Calculated properties

tetragonal Al$_{3}$Fe$_{2}$Ca (P4/mmm, no. 123), +3.38% [110]/[001] shear strain by HSE -> calculated band gap 0.0 eV